At the PET-MAD-S 1.6 (machine-learned potential) level, Mg<sub>3</sub>Ba (110) in Fm-3m (11.0 Å slab) shows a γ<sub>surf</sub> of 0.41 J/m².

According to AM05, the (100) surface of Ba2O in P4/nmm (12.6 Å film) (remark: doubtful: it includes the strain energy of another functional's geometry) has a γ<sub>surf</sub> of 0.38 J/m².

According to r²SCAN+D4, the (010) surface of Ba2SiO2S2 in P21/m (9.1 Å film) has a γ<sub>surf</sub> of 0.61 J/m².

According to HSE, Ag<sub>8</sub>AuPt<sub>2</sub> (001) in C2/m (12.2 Å slab) (remark: doubtful: it includes the strain energy of another functional's geometry) has a γ<sub>surf</sub> of 1.28 J/m².

At the DFT-LDA level, Pt<sub>2</sub>BaAs<sub>2</sub> (100) in I4/mmm (6.7 Å slab) (remark: doubtful: it includes the strain energy of another functional's geometry) shows a γ<sub>surf</sub> of 1.17 J/m².

At the r²SCAN+D3(BJ)-ATM+SOC level, MoW<sub>4</sub>Nb<sub>3</sub> (110) in P4mm (9.0 Å slab) (remark: doubtful: it includes the strain energy of another functional's geometry) shows a γ<sub>surf</sub> of 3.22 J/m².

According to GGA-PBEsol, the (11-20) surface of Ba3Sr in P-6m2 (6.4 Å film) has a γ<sub>surf</sub> of 0.39 J/m².

At the HSE level, GaY<sub>6</sub>Te<sub>5</sub> (010) in C2/m (12.8 Å slab) (remark: doubtful: it includes the strain energy of another functional's geometry) shows a γ<sub>surf</sub> of 0.66 J/m².

According to mBEEF, AuPtCa<sub>4</sub> (101) in P4/mmm (16.2 Å slab) (remark: doubtful: it includes the strain energy of another functional's geometry) has a γ<sub>surf</sub> of 0.44 J/m².

According to PET-OMAD-S (machine-learned potential), BiCu<sub>3</sub>S<sub>4</sub> (010) in Pmn2<sub>1</sub> (13.0 Å slab) has a γ<sub>surf</sub> of 0.31 J/m².

At the GGA-PBEsol level, IrCoLaGe<sub>2</sub> (100) in I-4m2 (8.2 Å slab) shows a γ<sub>surf</sub> of 1.56 J/m².

According to r²SCAN, Al<sub>3</sub>Zr<sub>2</sub> (100) in Fdd2 (7.2 Å slab) has a γ<sub>surf</sub> of 1.87 J/m².

According to BEEF-vdW, CuSr<sub>2</sub>O<sub>2</sub>ClI (100) in I4mm (4.0 Å slab) (remark: doubtful: it includes the strain energy of another functional's geometry) has a γ<sub>surf</sub> of 0.59 J/m².

At the GGA-PBEsol level, the (010) surface of BaMgSi in Pnma (9.5 Å film) shows a γ<sub>surf</sub> of 0.81 J/m².

According to PET-MAD-S 1.6 (machine-learned potential), RuWGe<sub>2</sub> (110) in Fm-3m (4.3 Å slab) has a γ<sub>surf</sub> of 1.13 J/m².

At the DFT-LDA level, GaZnCa<sub>6</sub> (100) in I4/mmm (10.5 Å slab) (remark: doubtful: it includes the strain energy of another functional's geometry) shows a γ<sub>surf</sub> of 0.64 J/m².